DFT results

the aqueous cleavage of the Si-O bond of Si(OH)2-O in the ring Si(OH)2O(Si(OH)2O) (a cluster model of strained SiO2) by H3PO4 (3 further explicit waters, etchant at 1 mol/L, an alternative to the lowest path found, associative path) was studied in ωB97M-V/C-PCM//B3LYP-D4 (remark: this method missed its lab check; a structure keeps a stray imaginary mode), where its Gibbs free energy barrier at 25 °C (largest rise from the reactants or any preceding minimum) equals 16.3 kJ/mol. Within r²SCAN-D4/SMD//B3LYP-D4, Si-N bond scission by aqueous HCl in Si(OH)3-NHSiH3 (a model cluster for Si3N4) (3 further explicit waters, etchant at 1 mol/L, its parts already together, an alternative to the lowest path found, direct path with no adduct) (remark: this method missed its lab check; ωB97M-V's Si-N barriers are far below those from measured etch rates) is found to have a Gibbs free energy barrier at 25 °C (largest rise from the reactants or any preceding minimum) of 52.9 kJ/mol. Zr–O bond cleavage in Zr(OH)2F-OZr(OH)3 (a cluster model of ZrO2) by H2O2 in aqueous solution with the reagent's O–O bond left intact (3 further explicit waters, etchant at 1 mol/L, a path on which the metal first binds the new group) was studied in ωB97M-V/C-PCM//B3LYP-D4 (remark: this method missed its lab check; a lower path may exist; the metal has fewer neighbors than in many solids, so may react far more easily than its film; the metal may hold too few waters; ωB97M-V's barriers on metals are below measured ones; forms with a further bridge, which can be much lower, were left out), where its Gibbs free energy barrier at 25 °C (largest rise from the reactants or any preceding minimum, including off-path minima) equals 120.2 kJ/mol and its log10 k (Eyring, per bond, k in s⁻¹, 25 °C, 1 M etchant) equals -8.3. Ge-O bond breaking by HF(aq) plus H3O⁺(aq) in GeO2 modeled as a GeCl2(OH)-OGeH3 cluster (3 further explicit waters, etchant at 1 mol/L, its parts already together, associative path) was studied in PBE0-D3(BJ)/SMD//B3LYP-D4 (remark: this method missed its lab check), where its Gibbs free energy barrier at 25 °C (largest rise from the reactants or any preceding minimum) equals 45.2 kJ/mol and its log10 of the reaction rate per bond in 1/s from the Eyring equation at 25 °C with the preassociated etchant complex at 1 M equals 4.9. the Si–H bond-breaking reaction of the model silicon cluster SiH(SiH3)2-H with OH⁻ in water (6 further explicit waters, etchant at 1 mol/L, associative path) was studied in PBE0-D3(BJ)/SMD//B3LYP-D4 (remark: this method missed its lab check), where its Gibbs free energy barrier at 25 °C (largest rise from the reactants or any preceding minimum) equals 63.5 kJ/mol and its log10 k (Eyring, per bond, k in s⁻¹, 25 °C, 1 M etchant) equals 1.7. Within DLPNO-CCSD(T)/CBS//B3LYP-D4 plus ωB97M-V/SMD solvation, Si–N scission by HF2⁻(aq) at Si(OH)2-NH in cyclo-Si(OH)2NH(SiH2NH) (Si3N4 cluster model) (3 further explicit waters, etchant at 1 mol/L, an alternative to the lowest path found, direct path with no adduct) (remark: this method missed its lab check; ωB97M-V's Si-N barriers are far below those from measured etch rates) is found to have a Gibbs free energy barrier at 25 °C (largest rise from the reactants or any preceding minimum) of 54.9 kJ/mol. the aqueous cleavage of the Si-O bond of Si(OH)-O at a bridgehead of the cage Si(OSiH2O)3SiH (a cluster model of SiO2) by acid hydrolysis with H3O⁺ (3 further explicit waters, etchant at 1 mol/L, associative path) was studied in ωB97M-V/C-PCM//B3LYP-D4 (remark: this method missed its lab check; probably too high, as the hydronium must stay beside the bond), where its Gibbs free energy barrier at 25 °C (largest rise from the reactants or any preceding minimum) equals 95.7 kJ/mol and its log10 k (Eyring, per bond, k in s⁻¹, 25 °C, 1 M etchant) equals -4.0. Si nitride Si-N bond cleavage by HF + H3O⁺ (Si(NH2)3-NHSi(NH2)3 cluster, water as solvent) (3 further explicit waters, etchant at 1 mol/L, its parts already together, associative path) was studied in ωB97M-V/SMD//B3LYP-D4 (remark: this method missed its lab check; probably overstates the barrier, as another protonated group would leave first; ωB97M-V's Si-N barriers are far below those from measured etch rates), where its Gibbs free energy barrier at 25 °C (largest rise from the reactants or any preceding minimum) equals 51.2 kJ/mol and its log10 of the reaction rate per bond in 1/s from the Eyring equation at 25 °C with the preassociated etchant complex at 1 M equals 3.8. Within ωB97M-V/SMD//B3LYP-D4, the wet-etch reaction in which liquid water breaks the Si-Si bond of silicon modeled as a Si(OH)3-SiH3 cluster (3 further explicit waters, in pure water, an alternative to the lowest path found, associative path) (remark: this method missed its lab check) is found to have a Gibbs free energy barrier at 25 °C (largest rise from the reactants or any preceding minimum) of 102.8 kJ/mol. aqueous-phase Ge–H bond breaking by the OH⁻ ion in GeH(GeH3)2-H (a molecular model of germanium) (1 further explicit water, etchant at 1 mol/L, direct path with no adduct) was studied in PBE0-D3(BJ)/SMD//B3LYP-D4 (remark: this method missed its lab check; with so few waters the separated reactants lie too high, so the etchant seems too reactive; ωB97M-V's barriers for Ge and SiGe are far above those from measured etch rates), where its Gibbs free energy barrier at 25 °C (largest rise from the reactants or any preceding minimum) equals 101.2 kJ/mol and its log10 k (Eyring, per bond, k in s⁻¹, 25 °C, 1 M etchant) equals -4.9. Within r²SCAN-D4/SMD//B3LYP-D4, the oxidation of the Ge–Si bond in Ge(OSiH3)(SiH3)2-SiH3 (a cluster model of SiGe beneath its native oxide) by HO2⁻ in aqueous solution (3 further explicit waters, etchant at 1 mol/L, an alternative to the lowest path found, multistep oxidation) (remark: this method missed its lab check; the vibrations don't confirm a saddle; ωB97M-V's barriers for Ge and SiGe are far above those from measured etch rates) is found to have a Gibbs free energy barrier at 25 °C (largest rise from the reactants or any preceding minimum) of 26.7 kJ/mol. Si–Si bond scission in SiH2(OH)-Si(GeH3)3 (SiGe cluster model) by aqueous F⁻ (3 further explicit waters, etchant at 1 mol/L, associative path) was studied in ωB97M-V/C-PCM//B3LYP-D4 (remark: this method missed its lab check), where its Gibbs free energy barrier at 25 °C (largest rise from the reactants or any preceding minimum) equals 36.9 kJ/mol and its log10 k (Eyring, per bond, k in s⁻¹, 25 °C, 1 M etchant) equals 6.3. the aqueous cleavage of the Si-O bond of Si(C2H5)(OH)2-OSiH3 (a cluster model of a low-k film or a silane's monolayer) by water (helped by H3PO4) (3 further explicit waters, etchant at 1 mol/L, associative path) was studied in PBE0-D3(BJ)/SMD//B3LYP-D4 (remark: this method missed its lab check), where its Gibbs free energy barrier at 25 °C (largest rise from the reactants or any preceding minimum) equals 95.1 kJ/mol and its log10 k (Eyring, per bond, k in s⁻¹, 25 °C, 1 M etchant) equals -3.9. Within PBE0-D3(BJ)/SMD//B3LYP-D4, the breaking of the Ge-O bond in GeH3-OH with HF2⁻ as the aqueous etching species (3 further explicit waters, etchant at 1 mol/L, an alternative to the lowest path found, associative path) (remark: this method missed its lab check; rough, as a constrained structure stands in for a saddle) is found to have a Gibbs free energy barrier at 25 °C (largest rise from the reactants or any preceding minimum) of 64.0 kJ/mol. hydrolytic Si–F bond cleavage by aqueous acid (H3O⁺) in the Si(SiH3)3–F cluster model of halogen-etched Si (3 further explicit waters, etchant at 1 mol/L, direct path with no adduct) was studied in LC-ωPBE-D3(BJ)/SMD//B3LYP-D4 (remark: this method missed its lab check; a structure keeps a stray imaginary mode; rough, as its top isn't a saddle; probably too high, as the hydronium must stay beside the bond), where its Gibbs free energy barrier at 25 °C (largest rise from the reactants or any preceding minimum) equals 87.8 kJ/mol and its log10 k (Eyring, per bond, k in s⁻¹, 25 °C, 1 M etchant) equals -2.6. Within PBE0-D3(BJ)/SMD//B3LYP-D4, the aqueous cleavage of the Si-Si bond of SiH(SiH3)(OH)-SiH3 (a cluster model of silicon) by acid hydrolysis with H3O⁺ (3 further explicit waters, etchant at 1 mol/L, an alternative to the lowest path found, direct path with no adduct) (remark: this method missed its lab check; probably too high, as the hydronium must stay beside the bond) is found to have a Gibbs free energy barrier at 25 °C (largest rise from the reactants or any preceding minimum) of 154.0 kJ/mol.